Simulation summary

r2SCAN+rVV10 gives (Sc, Mo):HfO2, antipolar orthorhombic Pbca, Sc/(all cations) = 12.5%, Mo/(all cations) = 6.25% (cell and ions relaxed to zero stress, single Hf26Sc4Mo2O64 SQS cell) an effective coordination number of Sc of 6.7, a d_mean(Sc), bond length of 2.159 Å, an effective coordination number of Hf of 6.7, a d_mean(Hf), bond length of 2.128 Å, an effective coordination number of Mo of 6.0 and a d_mean(Mo), bond length of 1.953 Å. r2SCAN+rVV10 predicts that (Sc, Mo):HfO2, antipolar orthorhombic Pbca, Sc/(all cations) = 6.25%, Mo/(all cations) = 3.12% (cell and ions relaxed to zero stress, single Hf29Sc2MoO64 SQS cell) has an effective coordination number of Sc of 6.8, a d_mean(Sc), bond length of 2.163 Å, an effective coordination number of Hf of 6.8, a d_mean(Hf), bond length of 2.131 Å, an effective coordination number of Mo of 6.5 and a d_mean(Mo), bond length of 1.979 Å.